orthorhombic BaTiO3 (barium metatitanate) [Amm2, No. 38], tellurium incorporated on the titanium sublattice, 1 in 6
functional: DFT-r2SCAN
energy of substitution: 7.83 eV

CoPtCu2 [I-4m2], (100) surface, 3.7 Å film
functional: MACE-MPA-0 (machine-learned potential)
E_surf: 1.59 J m⁻²